Simulation summary

According to DD-RSH-CAM, a Mo atom occupying a La lattice site in hexagonal La2O3 has an emission width at 300 K (electron capture at charge +3) of 0.80 eV.